Simulation summary

Formula & Symmetry & System & Functional & Remark & Average outward displacement of the defect's nearest neighbors [Å] & Maximum host-atom displacement [Å] \\
\hline
LiO & P-6m2 & neutral Li vacancy (site 2 of 2), 48-atom cell & r²SCAN & - & 0.092 & 0.120 \\
BaZn2Al & R-3m & neutral Al vacancy, 32-atom cell & r²SCAN & - & -0.090 & 0.124 \\
Sr2Sc2Bi2S & #139 & V_Sc (q = 0), 35-atom cell & r²SCAN & - & -0.184 & 0.184 \\
NbRhAu & #107 & Rh_Au (q = 0), 27-atom cell & r²SCAN & - & -0.067 & 0.146 \\
CoAgCu5 & #107 & V_Cu (q = 0) (site 1 of 5), 35-atom cell & r²SCAN & - & -0.036 & 0.074 \\
SnGeSi4N8 & #82 & Ge_Si (q = 0), 28-atom cell & HSE06 & - & 0.088 & 0.097 \\
Ge11Si & #146 & V_Si (q = 0), 48-atom cell & r²SCAN & - & -0.290 & 0.353 \\
SrPdSn3 & #107 & Sn_Pd (q = 0), 25-atom cell & r²SCAN & - & 0.210 & 0.215 \\
Hf3Cr2Mn7 & #12 & Mn_Hf (q = 0) (20-fold site), 36-atom cell & PBEsol & doubtful & -0.031 & 0.093 \\
MoV3Se8 & #6 & Vac_V (q = 0) (site 1 of 3), 24-atom cell & r²SCAN+rVV10 & - & 0.058 & 0.559 \\
Li4Fe3CoO8 & #12 & V_O (q = 0) (site 2 of 3), 32-atom cell & PBEsol & - & 0.035 & 0.206 \\
In3Ga3P4As2 & Pmm2 & neutral P-on-In antisite (next to 2 As and 2 P), 24-atom cell & r²SCAN & - & -0.137 & 0.386 \\